According to r²SCAN, Ca3Al4Si6 (space group P-3m1) has a states at the Fermi level per eV per atom of its element (Ca 3d) of 0.13, a states at the Fermi level per eV per atom of its element (Al 3p) of 0.017 and a states at the Fermi level per eV per atom of its element (Si 3p) of 0.13.